Hf5C4O [R-3m, #166] / HSE / density of electronic states g(E) within roughly 0.2 eV on either side of the Fermi level: 0.234 states/eV per atom
Zr4AsSe5 [C2/m, #12], +2.4% biaxial strain in the (001) plane, other dimensions held / r²SCAN / density of electronic states g(E) within roughly 0.2 eV on either side of the Fermi level: 0.414 states/eV per atom / total energy per atom referenced to zero strain: 14.30 meV atom⁻¹ / mean biaxial stress (tension positive): 3.807 GPa
RuRhCo2Al4 [I4/mmm, #139], -1.5% biaxial strain in the (001) plane / HSE / density of electronic states g(E) within roughly 0.2 eV on either side of the Fermi level: 0.156 states/eV per atom / total energy per atom referenced to zero strain: 7.849 meV atom⁻¹ / mean biaxial stress (tension positive): -7.098 GPa
MnSn2 [I4/mmm] / r²SCAN (remark: not the ground state) / density of electronic states g(E) within roughly 0.2 eV on either side of the Fermi level: 0.589 states/eV per atom / mean magnitude of the group velocity on the Fermi surface: 6.913 10⁵ m/s / spin polarization around the Fermi energy: -30.07 % / C11: 72.71 GPa / C12: 28.95 GPa / C13: 36.57 GPa
Sn2MnTe4 [R-3m] / rev-vdW-DF2 / density of electronic states g(E) within roughly 0.2 eV on either side of the Fermi level: 0.420 states/eV per atom / spin polarization around the Fermi energy: 48.98 % / highest spin moment of any atom: 3.602 Bohr magnetons
Nb2Mo2CN3 [P3m1, #156], +2.4% uniaxial strain along [0001], other dimensions held / r²SCAN+rVV10 / density of electronic states g(E) within roughly 0.2 eV on either side of the Fermi level: 0.336 states/eV per atom
Sc4RuNi2Zn [R-3m, #166] / r²SCAN-L / density of electronic states g(E) within roughly 0.2 eV on either side of the Fermi level: 0.603 states/eV per atom
Zr2B3 [Cmcm, #63], +1% uniaxial strain along [001] / HISS / density of electronic states g(E) within roughly 0.2 eV on either side of the Fermi level: 0.213 states/eV per atom / total energy per atom referenced to zero strain: 1.869 meV atom⁻¹ / uniaxial stress (tension positive): 5.320 GPa
ordered In0.5Ga0.5Bi [C2/m, #12], +2.4% biaxial strain in the (001) plane / HSE / density of electronic states g(E) within roughly 0.2 eV on either side of the Fermi level: 0.315 states/eV per atom
NiCo6Al [P4/mmm] / HSE / density of electronic states g(E) within roughly 0.2 eV on either side of the Fermi level: 0.278 states/eV per atom / spin polarization around the Fermi energy: -32.77 % / highest spin moment of any atom: 2.103 Bohr magnetons
BaBiSeS [R3m, #160] / HSE / density of electronic states g(E) within roughly 0.2 eV on either side of the Fermi level: 0.384 states/eV per atom / mean magnitude of the group velocity on the Fermi surface: 4.624 10⁵ m/s
Sr2CoAuIn4 [Amm2, #38] / HISS / density of electronic states g(E) within roughly 0.2 eV on either side of the Fermi level: 0.388 states/eV per atom
Ti5WRe4 [P4/mmm], at 4 GPa / optB86b-vdW / density of electronic states g(E) within roughly 0.2 eV on either side of the Fermi level: 0.956 states/eV per atom
Fe2MnPt [Fm-3m] / PBEsol+SOC / density of electronic states g(E) within roughly 0.2 eV on either side of the Fermi level: 0.911 states/eV per atom / highest spin moment of any atom: 3.048 Bohr magnetons / magnitude of the largest atomic orbital magnetic moment: 0.117 Bohr magnetons
Ta3Pd2 [I4/mmm], +3% biaxial strain in the (100) plane, other dimensions held / r²SCAN / density of electronic states g(E) within roughly 0.2 eV on either side of the Fermi level: 0.702 states/eV per atom / total energy per atom referenced to zero strain: 37.16 meV atom⁻¹ / mean biaxial stress (tension positive): 10.95 GPa
Ce2Ir3PdSi4 [P-4m2, #115], at 2.5 GPa / HSE12 / density of electronic states g(E) within roughly 0.2 eV on either side of the Fermi level: 0.384 states/eV per atom / spin polarization around the Fermi energy: 6.39 % / highest spin moment of any atom: 0.958 Bohr magnetons
Pd2Pt2Si [Cmmm, #65], on the lattice of Ni2Pd2Si / GGA-PBEsol / density of electronic states g(E) within roughly 0.2 eV on either side of the Fermi level: 0.430 states/eV per atom
Ti2ZrRuN4 [P-6m2], at 3 GPa / HSE12 / density of electronic states g(E) within roughly 0.2 eV on either side of the Fermi level: 0.460 states/eV per atom
ScAuPd4 [F-43m, #216] / HSE / density of electronic states g(E) within roughly 0.2 eV on either side of the Fermi level: 0.431 states/eV per atom
Co5CuP [P4/mmm] / PBEsol+SOC / density of electronic states g(E) within roughly 0.2 eV on either side of the Fermi level: 1.433 states/eV per atom / highest spin moment of any atom: 1.716 Bohr magnetons / magnitude of the largest atomic orbital magnetic moment: 0.081 Bohr magnetons
Ti5Te4 [I4/m, #87] / GGA-PBEsol / density of electronic states g(E) within roughly 0.2 eV on either side of the Fermi level: 1.176 states/eV per atom
K3MoTe4 [I-43m, #217] / r²SCAN / density of electronic states g(E) within roughly 0.2 eV on either side of the Fermi level: 0.436 states/eV per atom / spin polarization around the Fermi energy: 100 % / highest spin moment of any atom: 0.975 Bohr magnetons
WZn7 [Fm-3m, #225] / DFT-LDA / density of electronic states g(E) within roughly 0.2 eV on either side of the Fermi level: 0.257 states/eV per atom / Voigt–Reuss–Hill shear modulus: 58.41 GPa / Hill-averaged Young's modulus: 153.8 GPa / C11: 187.0 GPa / C12: 115.8 GPa / C44: 81.40 GPa
CaRuCuSi2 [I-4m2, #119] / r²SCAN / density of electronic states g(E) within roughly 0.2 eV on either side of the Fermi level: 0.521 states/eV per atom